* the reaction RuF5* → RuF4* + F* on Ru(0001): RPBE//rev-vdW-DF2 (remark: this method puts whole depositions too far uphill) ΔrE for separately adsorbed species -0.24 eV
* bare TiN(100), reaction RuO4 → RuO3* + O* at a full inhibitor layer of thiophene (bound by thiophene → C4H3S* + ½ H2; 3.9 per nm²), less one molecule per cell,, 1.78 nm² cell: optB88-vdW//r2SCAN+rVV10 (remark: not checked against measurements; its electronic state is in doubt; other bonds change too) reaction energy with the products still adsorbed, referenced to the separated reactants -6.01 eV
* H loss from cyclo[CCHCH(O)CHCH]* to the surface, giving cyclo[CCCH(O)CHCH]* + H*, on Ir(211): rev-vdW-DF2 (remark: not checked against measurements) ΔrE for separately adsorbed species -0.28 eV
* scission of chemisorbed CH2C into adsorbed CHC and adsorbed H on CsCl-type RuSi(110) with Ru/Si termination: optB88-vdW//rev-vdW-DF2 (remark: not checked against measurements) ΔrE for separately adsorbed species 0.92 eV
* decomposition of adsorbed SiH3N(CH3)2 to adsorbed N(CH3)2 and adsorbed SiH3 on the Mo(321) surface: RPBE//rev-vdW-DF2 (remark: not checked against measurements) ΔrE for separately adsorbed species -1.23 eV
* (2×1) phase of H-covered Si(001), reaction SiHSiH3(g) + H* → SiH2(SiH3)* (insertion in a surface bond) at a surface Si atom, A = 2.36 nm² per surface cell: HSE06-D3(BJ)//r2SCAN+rVV10 (remark: not checked against measurements; a structure isn't fully relaxed) reaction energy relative to the separated reactants -3.15 eV
* amorphous SiO2 with 4.1 OH per nm², reaction O-H* + Hf(MeCp)2Me(OMe) → O-Hf(MeCp)2Me* + MeOH (Hf(MeCp)2Me(OMe) = methoxo(methyl)bis(methylcyclopentadienyl)hafnium) at a full inhibitor layer of trimethoxy(propyl)silane (bound by Si(nPr)(OMe)3 + H* → SiC5H13O2* + CH4O; 2.8 per nm²), less one molecule per cell,, 1.45 nm² cell: optB88-vdW//r2SCAN+rVV10 (remark: not checked against measurements; a spectator ligand has slipped on or left its metal; one patch of a glass that a learned potential made; the slab has a lower form) reaction energy with the products still adsorbed, referenced to the separated reactants -0.54 eV
* I transfer from adsorbed SiI2OC(CH3)(CHC(CH3)(O)) to the Si-terminated IrSi(011) surface (lattice constants b < a < c) to give SiIOC(CH3)(CHC(CH3)(O))* and I*: optB88-vdW//rev-vdW-DF2 (remark: not checked against measurements) ΔrE for separately adsorbed species -0.61 eV
* decomposition of SiCl2I* into SiCl2* and I* over the Mo/Si-terminated (110) facet of MoSi2 in its tetragonal phase: RPBE//rev-vdW-DF2 (remark: not checked against measurements) ΔrE for separately adsorbed species -0.12 eV
* AlH(CH3)2(ads) → AlH(CH3)(ads) + CH3(ads) on θ-CuAl2(001) (Al-terminated, Cu precoverage 21.9 nm⁻²), in-plane cell area 1.46 nm²: RPBE//rev-vdW-DF2 (remark: this method puts whole depositions too far uphill; the surface itself rearranges; the layer rearranges into a lower form than its reference; it may split as it lands; a bond is so stretched that an adsorbate may be little more than its pieces; an adsorbed state may be short-lived; the layer has a lower arrangement that the search missed; the layer is metastable) ΔrE for separately adsorbed species 0.92 eV
* CH3CH(CH3)NCH2(ads) → CH3CH(CH3)NCH(ads) + H(ads) on NiSi(111) with mixed Ni/Si termination: r2SCAN+rVV10//rev-vdW-DF2 (remark: not checked against measurements) ΔrE for separately adsorbed species 0.03 eV
* Ge(100)-(2×1), with one H on each dimer atom, etch step (*Ge)GeF3 + HF(g) + H2O(g) → *GeH + GeF4(g) + H2O(g) (HF breaking the last Ge-Ge back bond, with H2O as the proton's relay; once the site has reacted with 2 HF), 1.28 nm² cell: RPBE//r2SCAN+rVV10 (remark: not checked against measurements; may include the relief of strain in an etched pit) net energy change from isolated reactants to isolated products -0.04 eV, ΔE (separated reactants → adsorbed products) 0.96 eV, total desorption energy of the two gaseous products -1.00 eV
* Ir(PF3)4* dissociation into Ir(PF3)3* and PF3* on the Al/Ir-terminated IrAl(110) surface: r2SCAN+rVV10//rev-vdW-DF2 (remark: this method puts whole depositions too far uphill) ΔrE for separately adsorbed species -2.39 eV
* surface reaction CH3CH(CH)NC(CH3)NCH(CH)CH3* + O* ⟶ CH3CH(C)NC(CH3)NCH(CH)CH3* + OH* on the Co(0001) slab: rev-vdW-DF2 (remark: not checked against measurements) ΔrE for separately adsorbed species 0.22 eV
* a-HfO2 slab with 6.7 surface OH per nm², reaction O-H* + HfCp2Cl2 → O-Hf(C5H5)2Cl* + HCl (HfCp2Cl2 = dichlorobis(cyclopentadienyl)hafnium) at a full inhibitor layer of butanethiol (bound by BuSH + OH* → C4H9S* + H2O; 3.3 per nm²), A = 1.19 nm² per cell: ωB97M-V//r2SCAN+rVV10 (remark: not checked against measurements; a surface atom is drawn up, over an unknown barrier; one patch of a glass that a learned potential made) E(separated products) − E(separated reactants) 1.22 eV
* amorphous SiOCN with 11% H (modelled as Si40O40N18C10H14), reaction Si-N + HF → Si-F + H-N of one molecule with one Si-N bond, mean over 3 typical bonds: PBE0-D3(BJ) on r2SCAN+rVV10 geometries (remark: the same calculation in r2SCAN+rVV10 missed its lab check on reaction energies; the glass is a bond-switching model; at some sites the attacked bond doesn't fully break) E(product) − E(empty glass) − E(free molecule) 0.60 eV
* organosilicate glass (SiCOH) with CH3/Si = 1 (Si22C22O33H66 model), reaction Si-O + HF → Si-F + H-O of one molecule with one Si-O bond, one bond selected for low ETS, r = 1.64 Å, θ(Si–O–Si) = 137°, nearest neighbors of attacked Si: 2 O and 2 C, of leaving O: 2 Si: r2SCAN+rVV10 (remark: this method missed its lab check on reaction energies; the glass is a bond-switching model) E(product) − E(empty glass) − E(free molecule) -0.30 eV
* Sc(C2H5)I2(ads) → Sc(C2H4)I2(ads) + H(ads) on Al3Sc(111) with mixed Al/Sc termination: optB88-vdW//rev-vdW-DF2 (remark: this method puts whole depositions too far uphill) ΔrE for separately adsorbed species 0.11 eV
* splitting of SiClCH3* into CH3* and SiCl* on the C54-TiSi2(111) surface with silicon as the outermost layer: optB88-vdW//rev-vdW-DF2 (remark: not checked against measurements) ΔrE for separately adsorbed species 0.52 eV
* non-crystalline Si3N4 with 4.3 surface NH2 and 4.3 surface NH per square nanometer, reaction [C5H7O2]* + HfCl4 → Cl* + [C5H7O2]HfCl3 at a full inhibitor layer of acetylacetone (enol) (bound by Hacac + NH2* → C5H7O2* + NH3; 3.4 per nm²), less one molecule per cell,, A = 1.16 nm² per cell: optB88-vdW//r2SCAN+rVV10 (remark: not checked against measurements; its edge-sharing tetrahedra may be unusually reactive; one patch of a glass that a learned potential made; the separated products may be too high; the slab has a lower form) E(separated products) − E(separated reactants) -0.15 eV
* amorphous Al2O3 network, reaction Al-O + HBr → Al-Br + H-O of one molecule with one Al-O bond, attack at the Al of one AlO5 unit, on a typical 1.91 Å bond whose leaving O is shared by 4 Al at 91°, 92° and 156° to it: rev-vdW-DF2 on r2SCAN+rVV10 geometries (remark: the same calculation in r2SCAN+rVV10 missed its lab check on reaction energies; a learned potential made the glass; other bonds change too; the search is unsure in glasses with a metal; the molecule falls apart with no barrier; the attacked bond doesn't fully break) E(product) − E(empty glass) − E(free molecule) 3.28 eV
* GaAs(110), with one OH on each top Ga and one H on each top As, etch step *Ga + *AsH + HF(g) + HF(g) → *Ga-F + *AsH-H + HF(g) (HF splitting its H-F bond over Ga and AsH, with a second HF as the proton's relay), 1.35 nm² cell: ωB97M-V//r2SCAN+rVV10 (remark: not checked against measurements; an adsorbed atom ends beneath the surface; the surface is metastable, as it has a lower form) best-site net reaction energy including product desorption, relative to the separated reactants -0.14 eV
* the reaction RhCl(PF3)2* + BH2* → Rh(PF3)2* + BH2Cl* on Rh(111): RPBE//rev-vdW-DF2 (remark: this method puts whole depositions too far uphill) ΔrE for separately adsorbed species -0.01 eV
* reaction Pt(CH2)(CH3)2(Cp)* → Pt(CH3)2(Cp)* + CH2* on Si-terminated PtSi(011) (axes b < a < c): optB88-vdW//rev-vdW-DF2 (remark: this method puts whole depositions too far uphill) ΔrE for separately adsorbed species 0.18 eV